{"formula": "InNbO4", "sg": "C2", "xc": "GGA-PBEsol", "remark": "doubtful", "hole mass (harmonic mean over directions) [m_e]": 3.054}
{"formula": "ordered KI0.75Cl0.25", "sg": "Pm-3m", "xc": "DFT-LDA", "hole mass (harmonic mean over directions) [m_e]": 0.880, "shear modulus (Hill average) [GPa]": 7.95, "Young's modulus (Hill average) [GPa]": 20.64, "highest zone-centre vibration of the computed cell [cm⁻¹]": 144.2, "energy of mixing from KCl and KI in the Fm-3m structure [meV/atom]": 39.42, "Poisson's ratio (Hill average)": 0.298}
{"formula": "Ba3CaMg4P4H4", "sg": "I4mm", "xc": "GGA-PBEsol", "hole mass (harmonic mean over directions) [m_e]": 0.720, "energy of mixing from BaMgPH and CaMgPH in the P4/nmm structure [meV/atom]": 6.984}
{"formula": "Bi4Sb2Se4Te5", "sg": "Cm", "case": "two-dimensional crystal, layer count 1", "xc": "DFT-LDA", "hole mass (harmonic mean over directions) [m_e]": 0.539}
{"formula": "SrAl2Te4", "sg": "P4/nbm", "xc": "TASK", "hole mass (harmonic mean over directions) [m_e]": 0.364}
{"formula": "ordered K2SiAs0.5P1.5", "sg": "Cm", "xc": "r2SCAN meta-GGA", "hole mass (harmonic mean over directions) [m_e]": 0.952, "shear modulus (Hill average) [GPa]": 13.53, "Young's modulus (Hill average) [GPa]": 34.60, "energy of mixing from K2SiP2 and K2SiAs2 in the Ibam structure [meV/atom]": 1.342, "Poisson's ratio (Hill average)": 0.279, "longitudinal speed of sound in a polycrystal [km/s]": 4.403}
{"formula": "Pb5MgTeSe3S2", "sg": "I4mm", "xc": "N12", "hole mass (harmonic mean over directions) [m_e]": 0.163}
{"formula": "Ca2PdH4", "sg": "I4/mmm", "xc": "r2SCAN meta-GGA", "hole mass (harmonic mean over directions) [m_e]": 0.791}
{"formula": "Sb2Ge2O7", "sg": "C2/m", "xc": "r2SCAN meta-GGA", "hole mass (harmonic mean over directions) [m_e]": 1.330}
{"formula": "K3H2F", "sg": "Immm", "xc": "SCAN+rVV10", "hole mass (harmonic mean over directions) [m_e]": 1.801}
{"formula": "CaTlBr3", "sg": "P21/m", "case": "sheet, 2 layers", "xc": "DFT-LDA", "hole mass (harmonic mean over directions) [m_e]": 2.125}
{"formula": "Cu3Al2InSe6", "sg": "C2", "xc": "rVV10", "remark": "doubtful: the gap is so narrow that the bands may be inverted", "hole mass (harmonic mean over directions) [m_e]": 0.260}
{"formula": "Hf2PtSe4Te2", "sg": "Cm", "xc": "TASK", "hole mass (harmonic mean over directions) [m_e]": 0.291}
{"formula": "W2MoS4Te2", "sg": "Cm", "case": "two-dimensional crystal, layer count 1", "xc": "DFT-LDA", "hole mass (harmonic mean over directions) [m_e]": 4.746}
{"formula": "LiNaPb2BrCl5", "sg": "P1", "xc": "r2SCAN meta-GGA", "hole mass (harmonic mean over directions) [m_e]": 2.180, "energy of mixing from LiNaPb2Cl6 and LiNaPb2Br6 in the R3 structure [meV/atom]": 0.580}
{"formula": "Ba3Lu2O6", "sg": "I4/mmm", "xc": "WC", "remark": "doubtful", "hole mass (harmonic mean over directions) [m_e]": 1.426}